DFT results

formula & case & theory & remark & longitudinal bulk acoustic wave velocity along the c axis, open circuit [km s⁻¹] \\
\hline
wurtzite GaN doped with 16.7% Fe on the cation sites & cell and ions relaxed to zero stress, single Ga40Fe8N48 SQS cell & HSE06 & not checked against measurements; an electronic state is unsure & 8.00 \\